Relaxed structures from a DFT study of the reaction Si2Cl6* → 2 SiCl3* on Si-terminated PtSi(011) (axes b < a < c) precovered with 3.8 CH3 per nm²

They can include metastable forms and reference structures, such as a clean host or a free molecule. Learned potentials proposed many of the starting structures, and made any amorphous part.

A slab (C6H18Pt48Si48), relaxed in rev-vdW-DF2 with the first 48 atoms held:
120
Lattice="13.2958 0 0 -5.9615 11.8844 0 0 0 27.5" pbc="T T F"
Si 6.135 1.099 6
Si 12.101 1.52 6
Si 1.321 4.07 6
Si 7.286 4.491 6
Si -3.494 7.041 6
Si 2.472 7.462 6
Si 4.988 10.012 6
Si -2.342 10.433 6
Pt 3.877 0.831 6.859
Pt 8.06 2.352 6.859
Pt -0.938 3.802 6.859
Pt 3.245 5.323 6.859
Pt 7.544 6.773 6.859
Pt -1.569 8.294 6.859
Pt 2.729 9.744 6.859
Pt 6.912 11.265 6.859
Pt 10.164 0.376 7.21
Pt 1.167 1.826 7.21
Pt 5.35 3.347 7.21
Pt 9.648 4.797 7.21
Pt 0.535 6.318 7.21
Pt 4.834 7.768 7.21
Pt -4.279 9.289 7.21
Pt 0.019 10.739 7.21
Si 7.906 0.108 8.069
Si 10.422 2.658 8.069
Si 3.091 3.079 8.069
Si 5.607 5.629 8.069
Si -1.723 6.051 8.069
Si 0.793 8.601 8.069
Si 6.758 9.022 8.069
Si -4.021 11.572 8.069
Si 4.608 0.151 9.099
Si 7.124 2.701 9.099
Si -0.206 3.122 9.099
Si 2.31 5.672 9.099
Si 8.275 6.093 9.099
Si -2.505 8.643 9.099
Si 3.461 9.065 9.099
Si 5.977 11.615 9.099
Pt 0.567 0.984 9.958
Pt 4.866 2.433 9.958
Pt 9.049 3.955 9.958
Pt 0.051 5.405 9.958
Pt 4.234 6.926 9.958
Pt 8.533 8.376 9.958
Pt -0.58 9.897 9.958
Pt 3.719 11.347 9.958
Pt 6.939 0.473 10.268
Pt 11.181 1.956 10.262
Pt 2.133 3.442 10.257
Pt 6.357 4.933 10.258
Pt -2.689 6.418 10.266
Pt 1.554 7.901 10.264
Pt 5.793 9.39 10.27
Pt -3.26 10.87 10.271
Si 2.852 1.298 11.116
Si 8.942 1.642 11.072
Si -1.964 4.27 11.074
Si 4.125 4.604 11.125
Si 6.495 7.24 11.095
Si -0.691 7.589 11.082
Si 1.705 10.211 11.075
Si 7.794 10.556 11.085
Si -0.45 1.193 12.284
Si 5.514 1.616 12.279
Si 8.055 4.153 12.293
Si 0.694 4.607 12.303
Si 3.228 7.132 12.288
Si 9.177 7.569 12.295
Si -1.604 10.119 12.306
Si 4.365 10.527 12.302
Pt 1.526 2.407 13.024
Pt 5.724 3.921 13.031
Pt 0.87 6.911 13.048
Pt 0.391 11.295 13.047
Pt 10.506 0.95 13.058
Pt 7.828 1.857 13.148
Pt 10.02 5.364 13.062
Pt 5.203 8.337 13.096
Pt -3.943 9.877 13.076
Pt 3.571 0.412 13.214
Pt -1.265 3.371 13.152
Pt 3.001 4.847 13.207
Pt 7.229 6.336 13.155
Pt -1.813 7.822 13.162
Pt 2.413 9.311 13.15
Pt 6.677 10.794 13.171
Si 1.292 0.164 14.127
Si 9.766 3.111 14.127
Si -1.02 5.674 14.126
Si 7.462 8.642 14.133
Si 0.137 9.067 14.13
Si 2.651 11.605 14.132
Si 3.806 2.695 14.161
Si 4.953 6.075 14.155
C 0.945 0.448 15.96
C 9.366 3.33 15.958
C -0.667 5.432 15.972
C 7.777 8.329 15.967
C -0.249 9.28 15.964
C 2.985 11.374 15.982
H -0.079 0.829 16.094
H 8.397 3.842 16.061
H 8.718 7.774 16.096
H -1.208 9.807 16.078
H -0.721 4.369 16.245
H 0.343 5.799 16.209
H 3.043 10.306 16.238
H 3.941 11.846 16.251
H 1.657 1.189 16.353
H 10.14 3.939 16.448
H 6.951 7.735 16.387
H 9.305 2.355 16.463
H -0.318 8.302 16.461
H 7.848 9.28 16.514
H 0.538 9.873 16.453
H -4.907 11.397 16.527
H -1.404 5.992 16.569
H 2.176 11.84 16.566
